DFT results

Formula  Space group  Method  Remark  Result
defect chalcopyrite zinc selenogallate  -  r²SCAN  -  field gradient Vzz (Zn) 0.53 ×10²¹ V/m²; field gradient's asymmetry (Zn) 0.00; quadrupole coupling size (Zn) 1.57 MHz; highest NQR line (Zn) 0.470 MHz; field gradient Vzz (Se) -20.2 ×10²¹ V/m²; field gradient's asymmetry (Se) 0.53
Ac4AuS7  C2/m  r2SCAN+rVV10  -  colour CIELAB (L*) 52; colour CIELAB (a*) -1; colour CIELAB (b*) -5; colour CIELAB (C*) 5
Sc2V4Ga3N3  C2/c  r²SCAN  -  states at the Fermi level 0.44 per eV per atom
Pd6Cu5Sn  Cmmm  r²SCAN  -  interband ε2 (0.5 eV) 49; interband ε2 (0.75 eV) 41; interband ε2 (1 eV) 38; interband ε2 (1.25 eV) 33; interband ε2 (1.5 eV) 25; interband ε2 (2 eV) 16
La2Zn3GaGe4  P-4m2  r²SCAN  -  electrons per atom (filled shells, Ga 4s) 1.2; band centre from the Fermi level (filled shells, Ga 4s) -6.79 eV; electrons per atom (filled shells, Ga 4p) 2.0; band centre from the Fermi level (filled shells, Ga 4p) -4.74 eV; electrons per atom (filled shells, Ge 4s) 1.5; band centre from the Fermi level (filled shells, Ge 4s) -8.97 eV
Nb3MoRu  Cmcm  r²SCAN  -  resistivity times mean free path along worst axis 17.0 ×10⁻¹⁶ Ω m²
Mn5C2  C2/c  r²SCAN  -  mean Bader charge (Mn) 0.61 e; mean Bader charge (C) -1.51 e
Ti2CuZn5  I4/mmm  r²SCAN  -  bulk modulus 116 GPa
Hf6IrIn2  P-62m  r²SCAN  -  states at Fermi level with spin-orbit coupling 0.87 per eV per atom
Hf2ZrNbN4  P2/m  r²SCAN  metallic, and in good metals electrons carry most of the heat  bulk over shear modulus 1.72; longitudinal sound speed 6.78 km/s; transverse sound speed 3.88 km/s; mean sound speed 4.31 km/s; Debye temperature 569 K; minimum lattice thermal conductivity 1.6 W/(m K)
Nb3VMn2  P4/mmm  r²SCAN  -  electrons per atom (filled shells, Nb 4d) 4.3; band centre from the Fermi level (filled shells, Nb 4d) -2.38 eV; electrons per atom (filled shells, V 3d) 3.9; band centre from the Fermi level (filled shells, V 3d) -1.37 eV; electrons per atom (filled shells, Mn 3d) 5.9; band centre from the Fermi level (filled shells, Mn 3d) -1.78 eV
MgGaSnS4  Imma  r²SCAN  -  electrons per atom (filled shells, Ga 4s) 1.0; band centre from the Fermi level (filled shells, Ga 4s) -9.10 eV; electrons per atom (filled shells, Ga 4p) 1.6; electrons per atom (filled shells, Sn 5s) 1.5; band centre from the Fermi level (filled shells, Sn 5s) -7.16 eV; electrons per atom (filled shells, Sn 5p) 1.8